{"compound": "bare Cu(111) substrate", "system": "ordered monolayer of the alcohol C8H18O (R-OH → RO* + ½ H2, R = octyl), 3.64 molecules/nm², 1 per cell", "method": "rev-vdW-DF2", "remark": "this kind of calculation missed its lab check; such changes were mostly too negative", "change in work function on coating [eV]": -1.51}